Crystal; Space group; Case; Functional; Remark; Magnetic moment [Bohr magnetons per atom]
MoMnIr2; P4/mmm; -; r2SCAN meta-GGA; doubtful; 0.4
U-Fe-Sn compound UFeSn; P-62m, #189; -; r2SCAN meta-GGA; doubtful; 0.4
titanium tritelluride; P4/mmm, #123; -; r2SCAN+SOC; -; 0.5
Fe-Co-Zn compound FeCo3Zn4; P4/mmm, #123; -; r2SCAN meta-GGA; -; 0.9
cesium titanium iodide (CsTiI3); P6_3/mmc, #194; +1% biaxial strain parallel to (10-10); DFT-LDA; -; 0.3
Ti4CoAg; P4/mmm; -; DFT-LDA; -; 0.0
Mo-Rh-Ni compound MoRhNi2; P4/mmm, #123; -; HSE06 hybrid DFT; -; 0.3
calcium manganese carbide (CaMn2C2); Fddd, #70; alternating spin-up and spin-down (010) planes; r2SCAN meta-GGA; -; 0.0
Cr-Ga compound CrGa; Fd-3m, #227; -; HISS; -; 0.0
tantalum vanadium oxide (TaV3O8); R-3, #148; -; DFT (PBEsol); -; 0.3
CsCl-type cobalt monosilicide; Pm-3m, #221; under uniaxial strain of -1.6% in the [001] direction; WC; -; 0.2
cesium iron fluoride (Cs2FeF6); P-3m1, #164; FM state; AM05; -; 0.4
Fe-Pt-Pd-Ir compound FePtPd3Ir3; Pmm2, #25; all spins aligned parallel; DFT-LDA; -; 0.3
strontium osmium fluoride (SrOsF6); R-3, #148; with the lattice vectors of BaOsF6; r2SCAN meta-GGA; -; 0.2
Co-Pt-In compound CoPt2In3; P-3m1, #164; -; PBEsol+SOC; -; 0.2
Co-In-Ni compound CoIn3Ni4; P4/mmm, #123; -; DFT (PBEsol); -; 0.3
Co-Pt compound Co7Pt; Fm-3m, #225; +1% biaxial strain parallel to (001); DFT-LDA; -; 1.5
Al2PdRhFe2Hf2; P-4m2, #115; -; HSE06 hybrid DFT; -; 0.1
CuNb2O6; P42/mnm; -; PBEsol+SOC; -; 0.1
Eu-Ag-Ga compound EuAg2Ga2; I4/mmm, #139; -; DFT (PBEsol); -; 1.4
rubidium chromium selenide (Rb3CrSe4); I-43m, #217; -; DFT (PBEsol); -; 0.1
Ruddlesden–Popper Sr3V2O7; I4/mmm; +3.6% uniaxial strain along [100]; HSE06 hybrid DFT; -; 0.2
Nb-Co compound Nb2Co7; C2/m, #12; -; DFT (PBEsol); -; 0.6
iron palladium silicide (FePd4Si2); R-3m, #166; -; BLYP; -; 0.4